First-principles data

## orthorhombic Ni4 Si7 Th4 (space group Cmcm, No. 63)
r²SCAN results
net magnetic moment μ: 0.03 μB per atom

## orthorhombic Br3 Cd1 Tl1 (space group Pnma, No. 62)
r²SCAN results
E_f: -1.05 eV per atom

## K2Pb2Ge2O7 (space group P-3)
r²SCAN results
D_calc: 5.43 g/cm3
decomposition energy (negative if stable): -49 meV atom⁻¹
atomisation energy per atom: 4.45 eV per atom

## rhombohedral Au7 Ge2 K4 (space group R-3m, No. 166)
r²SCAN results
D_calc: 8.14 g/cm3
decomposition energy (negative if stable): -42 meV atom⁻¹
atomisation energy per atom: 3.08 eV per atom
N(EF): 0.24 per eV per atom